Simulation summary

| formula | space group | system | theory | remark | E_f [eV] |
|---|---|---|---|---|---|
| YbNiC2 | Amm2 | neutral C vacancy, 32-atom cell, from the pure elements | PET-OMat-S (machine-learned potential) | - | 1.35 |
| Y3Ni8Ag | #8 | neutral antisite Y on the Ni sublattice (Y_Ni) (site 2 of 4), 36 atoms per supercell, pure elements as reference | DFT-PBEsol | doubtful: it relaxed to a cell whose proportions differ from the given one's by over 8% | 2.54 |
| Sc5AsSe4 | #71 | neutral Se vacancy (V_Se) (site 1 of 2), 30 atoms per supercell, pure elements as reference | DFT (LDA) | doubtful: it includes the strain energy of another functional's geometry | 4.14 |
| Ti3Ge | #223 | neutral Ti vacancy (V_Ti), 32-atom cell, Ge-rich growth conditions | hybrid DFT (HSE06) | doubtful: it includes the strain energy of another functional's geometry | 0.58 |
| KRb4I5 | #71 | neutral K antisite on the Rb site (site 2 of 2), vs. pure elements, 30 atoms/cell | WC | doubtful: it includes the strain energy of another functional's geometry | 0.14 |
| 1T-PtSe2 | P-3m1 | neutral Pt interstitial, 27-atom cell, Se-rich | r2SCAN+D3(BJ)-ATM | - | 3.10 |
| MgCd2S3 | #156 | neutral Cd vacancy (V_Cd) (site 1 of 2), 24 atoms per supercell, pure elements as reference | DFT (r2SCAN) | - | 4.59 |
| SrRuCoO6 | #149 | neutral H at an interstitial site (H_i), 27 atoms per supercell, pure elements as reference | DFT-PBEsol | - | -1.12 |
| HfTiIr4Zn2 | P4/mmm | neutral Ti-on-Ir antisite, 32-atom cell, from the pure elements | PET-MAD-S 1.6 (machine-learned potential) | - | 1.75 |
| LiSn2BiSe4 | #10 | neutral antisite Li on the Bi sublattice (Li_Bi), 32 atoms per supercell, pure elements as reference | PET-OMAD-S (machine-learned potential) | - | -1.21 |
| Sc4AuGa3 | #123 | neutral antisite Au on the Ga sublattice (Au_Ga) (site 1 of 2), 32 atoms per supercell, pure elements as reference | DFT (r2SCAN) | doubtful | -0.53 |
| B2 W0.5Mo0.5 | - | neutral Mo vacancy (V_Mo), 32-atom cell, Mo-rich growth conditions | r2SCAN+SOC | doubtful | 3.52 |
| Pd2F5 | P-1 | neutral F vacancy (site 5 of 5), 28-atom cell, F-rich | SevenNet-l3i5 (machine-learned potential) | - | 2.41 |
| ordered Sc5Sb1.5As1.5 | #189 | neutral antisite Sc on the Sb sublattice (Sc_Sb), 32 atoms per supercell, pure elements as reference | hybrid DFT (HSE06) | doubtful: it includes the strain energy of another functional's geometry | 3.77 |
| Ca8As5Se | I-4 | neutral C interstitial, 28-atom cell, from the pure elements | DFT-PBEsol | - | 2.44 |
| Sc4PtAu3 | #47 | neutral Sc vacancy (V_Sc) (next to 8 Au), 32 atoms per supercell, pure elements as reference | DFT-PBEsol | - | 1.90 |
| La2YNi | #62 | neutral La self-interstitial (La_i), 32 atoms per supercell, pure elements as reference | DFT-PBEsol | - | 1.93 |
| PbSnRu2O6 | #146 | neutral Ru vacancy (V_Ru) (site 2 of 2), 30 atoms per supercell, pure elements as reference | OFR2 | doubtful: it includes the strain energy of another functional's geometry | -0.50 |
| ordered In0.75Ga0.25As0.75Sb0.25 | #1 | neutral Ga self-interstitial (Ga_i), 32 atoms per supercell, pure elements as reference | DFT (LDA) | doubtful: it includes the strain energy of another functional's geometry | 1.39 |
| Sr2Pd3AuGa4 | #115 | neutral Ga vacancy (V_Ga) (site 3 of 3), 30 atoms per supercell, pure elements as reference | hybrid DFT (HSE06) | doubtful: it includes the strain energy of another functional's geometry | 1.20 |
| Ta3Nb2TiC6 | #2 | neutral antisite Ti on the Ta sublattice (Ti_Ta) (site 2 of 2), 24 atoms per supercell, pure elements as reference | hybrid DFT (HSE06) | doubtful: it includes the strain energy of another functional's geometry | -0.60 |
| La2Pt3AgSi4 | P-4m2 | neutral Si vacancy (site 1 of 3), 40-atom cell, from the pure elements | hybrid DFT (HSE06) | doubtful: it includes the strain energy of another functional's geometry | 2.06 |
| HfTiSnS6 | #8 | neutral S vacancy (V_S) (next to 1 Sn and 2 Ti), 27 atoms per supercell, pure elements as reference | DFT (LDA) | doubtful: it includes the strain energy of another functional's geometry | 1.65 |
| In4Al3P7 | #160 | neutral Al vacancy (V_Al) (site 2 of 3), 42 atoms per supercell, pure elements as reference | r2SCAN+D4 | doubtful: a label or description may not fit the structure that was computed | 4.75 |
| MnNiSTe | #160 | neutral antisite Mn on the Te sublattice (Mn_Te), 28 atoms per supercell, pure elements as reference | PET-OMat-S (machine-learned potential) | doubtful: it includes the strain energy of another functional's geometry | 1.97 |
| WRhPt14 | #123 | neutral Pt vacancy (V_Pt) (site 1 of 5), 32 atoms per supercell, pure elements as reference | PET-OMAD-S (machine-learned potential) | - | 1.07 |
| ordered Cd0.2Hg0.6Zn0.2S | #8 | neutral antisite Hg on the S sublattice (Hg_S) (site 1 of 5), 30 atoms per supercell, pure elements as reference | hybrid DFT (HSE06) | doubtful: it includes the strain energy of another functional's geometry | 4.36 |
| ZrTi3Sb2P2 | P3m1 | neutral Sb-on-P antisite (next to 6 Ti), 32-atom cell, from the pure elements | DFT (r2SCAN) | - | 2.29 |
| TiAg2Al9 | #123 | neutral Ag vacancy (V_Ag), 48 atoms per supercell, pure elements as reference | OFR2 | doubtful: it includes the strain energy of another functional's geometry | 0.15 |
| scheelite-type BaWO4 | I41/a | neutral O interstitial, 24-atom cell, from the pure elements | hybrid DFT (HSE06) | doubtful: it includes the strain energy of another functional's geometry | 1.30 |
| ordered Ga0.75Al0.25P0.75As0.25 | #25 | neutral Ga vacancy (V_Ga) (site 3 of 3), 32 atoms per supercell, pure elements as reference | hybrid DFT (HSE06) | doubtful: it includes the strain energy of another functional's geometry | 4.69 |
| Zr2MoSi2 | #127 | neutral Si vacancy (V_Si), 30 atoms per supercell, pure elements as reference | DFT (r2SCAN) | - | 3.60 |